{"compound": "ThCoSi", "space_group": "Cmcm, No. 63", "method": "PBE", "ρ [g cm⁻³]": 9.22, "energy relative to competing phases [meV/atom]": 10, "cohesive energy [eV atom⁻¹]": 5.98, "density of states at the Fermi level [per eV per atom]": 1.14}
{"compound": "RbTlS", "space_group": "P6_3/mmc, No. 194", "method": "r²SCAN", "ρ [g cm⁻³]": 5.85, "energy relative to competing phases [meV/atom]": 142, "cohesive energy [eV atom⁻¹]": 2.67}
{"compound": "CaB2S4", "space_group": "I-4", "method": "r²SCAN", "ρ [g cm⁻³]": 2.53, "energy relative to competing phases [meV/atom]": 59, "cohesive energy [eV atom⁻¹]": 4.75}
{"compound": "Mn2SiB2", "space_group": "Cmmm, No. 65", "method": "PBEsol", "ρ [g cm⁻³]": 6.36, "density of states at the Fermi level [per eV per atom]": 0.47}
{"compound": "K2V2HCl5", "space_group": "Amm2, No. 38", "method": "r2SCAN+U+rVV10", "ρ [g cm⁻³]": 2.60, "energy relative to competing phases [meV/atom]": 38}
{"compound": "ScAlCO", "space_group": "R-3m", "method": "r²SCAN", "ρ [g cm⁻³]": 3.52, "energy relative to competing phases [meV/atom]": 168, "cohesive energy [eV atom⁻¹]": 6.28}
{"compound": "Mg4Mn2HfO8", "space_group": "I4/mmm, No. 139", "method": "r2SCAN+U", "ρ [g cm⁻³]": 5.15, "energy relative to competing phases [meV/atom]": 122}
{"compound": "Tl2IBr", "space_group": "I4_1/amd, No. 141", "method": "r²SCAN", "ρ [g cm⁻³]": 6.27, "energy relative to competing phases [meV/atom]": 12, "cohesive energy [eV atom⁻¹]": 2.54}